Simulation summary

When Cu impurity at the bcc-Mo Σ11(113)[11̄0] STGB (solute on the Mo site 1.1 Å away from the interface plane, boundary area of 0.99 nm² per solute atom) is calculated with r2SCAN (remark: this method missed its lab check), the solute binding energy relative to a substitutional site in bulk Mo, negative if bound is -0.71 eV.